Computed values

potassium lutetium iron oxide (KLu2FeO6) (space group R-3) | hybrid DFT (HSE06) | magnetization M: 0.30 μB/atom
Nb2Ti2CN3 (space group Pm), on the lattice of Nb2W2CN3 | DFT (PBEsol) | magnetization M: 0.09 μB/atom